{"formula": "clean ruthenium (0001) surface", "case": "reaction Ru(cymene)(chd) → C16H21Ru* + H* (by C-H scission; Ru(cymene)(chd) = (1,3-cyclohexadiene)(p-cymene)ruthenium) at a full inhibitor layer of acetylacetone (enol) (bound by Hacac → C5H7O2* + ½ H2; 2.5 per nm²), less one molecule per cell,, 1.57 nm² supercell", "xc": "r2SCAN+rVV10", "q_B(reacting Ru, TS) from Bader charge analysis [e]": 0.08, "q_B(reacting C, TS) from Bader charge analysis [e]": -0.26, "q_B(reacting H, TS) from Bader charge analysis [e]": -0.02}